First-principles data

MACE-MPA-0 (machine-learned potential) run on TiNb3Co8 (P-4m2) finished: elastic constant C44 = 74.67 GPa, Poisson's ratio νH in the Hill approximation = 0.358, polycrystalline longitudinal sound velocity = 5.952 km/s, isotropic aggregate VS = 2.796 km/s, elastic-constant Debye temperature TD = 401.5 K